{"compound": "substitutional Al replacing Hf at the monoclinic HfO2 (101) twin boundary", "system": "most stable site, charge -1, one solute atom per 0.82 nm²", "method": "r²SCAN", "remark": "no finite-size charge correction", "shortest Al–O interatomic distance involving the solute [Å]": 1.85, "Bader charge on the Al solute atom [e]": 2.59, "Voronoi volume of the Al solute [Å3]": 8.4}